Calculated properties

* rhombohedral La2CoNiO6 (R-3): optB88-vdW net magnetic moment 0.2 μB/atom
* tetragonal Zr2InAl (I-4m2): SCAN density of states within about 0.2 eV of the Fermi level 0.503 states/eV per atom, mean Fermi velocity 3.284 10⁵ m/s
* Fe2CoZn (P4mm): HSE06 net magnetic moment 1.8 μB/atom
* cubic Zn4N (Pm-3m): PBEsol density of states within about 0.4 eV of the Fermi level 0.328 states/eV per atom, highest zone-centre vibration of the computed cell 424.6 cm⁻¹
* tetragonal Ta2NbC2Si (I4mm): rev-vdW-DF2 (remark: doubtful: it includes the strain energy of another functional's geometry) formation energy -0.4 eV/atom
* rhombohedral ScAl2CNO (R-3m), -3% uniaxial strain along [11-20]: HSE06 calculated smallest direct gap 1.405 eV, energy relative to the unstrained cell 11.39 meV/atom, uniaxial stress, positive in tension -11.12 GPa
* Na2KPS4 (I-42m): PET-OMat-S (machine-learned potential) bulk modulus 23 GPa
* InCu2Sn4 (R-3m), +2% biaxial strain in the (11-20) plane: HSE06 density of states within about 0.2 eV of the Fermi level 0.339 states/eV per atom, energy relative to the unstrained cell 2.740 meV/atom, mean in-plane stress, positive in tension 1.021 GPa